Crystal & Symmetry & System & Method & Remark & Result & measured \\
\hline
Cu32N & Pm-3m & no spin & r2SCAN & - & volume per atom 11.4 Å3/atom & - \\
orthorhombic ThWGe$_2$ & Pnma & (112) slab & r2SCAN+rVV10 & perhaps lowered by a distortion & surface energy σ 1.38 J/m2 & - \\
monoclinic KLuMnWO$_6$ & P2$_1$ & - & r2SCAN+U & - & maximum atomic magnetic moment μ$_{max}$ 4.12 Bohr magnetons; J$_s$ 0.00 T; magnetic energy difference ΔE = E$_{other}$ − E$_{FM}$ (lowest-energy other order) -3 meV per magnetic atom & - \\
Ag7CuCr8Hf8S32 & Fmm2 & - & HSE06 & - & calculated E$_g$ 1.56 eV & - \\
tetragonal Nb$_4$CuSi & P4/mcc & - & r2SCAN & - & calculated E$_g$ 0.00 eV & - \\
Rh2O3(II)-type indium sesquioxide & - & - & r2SCAN+rVV10 & - & calculated density 7.53 g/cm^3; energy above the lowest-energy combination of other phases 29 meV per atom; cohesive energy 4.62 eV atom⁻¹ & In2O3 (D5_3, Ia-3): density = 7.179 g/cm³; In2O3 (Ia-3): cohesive energy = 4.46 eV per atom (heats of formation) \\
orthorhombic Ba$_2$Ni$_3$N$_2$ & Aea2 & (010) slab & r2SCAN & - & work function 2.19 eV & - \\
tetragonal Zr$_3$P & P4$_2$/n & (001) slab & PBEsol & - & surface energy σ 2.01 J/m2 & - \\
rhombohedral ThSc$_2$Fe$_9$ & R-3m & (11-26) slab & r2SCAN & - & work function 3.69 eV & - \\
orthorhombic Sr$_2$LaGaO$_5$ & Pna2$_1$ & - & the study of doping limits (r2SCAN, against HSE06's band edges) & - & p-type doping limit relative to the valence band maximum 1.44 eV; n-type doping limit below the conduction band minimum 2.11 eV & - \\
tetragonal MnPt$_8$ & I4/mmm & - & r2SCAN & - & formation energy from the elements -0.24 eV atom⁻¹ & - \\
tetragonal Cd$_4$TeSe$_2$S & I-42m & - & r2SCAN & - & clamped-ion permittivity ε$_∞$ computed with the r2SCAN functional 6.57 & - \\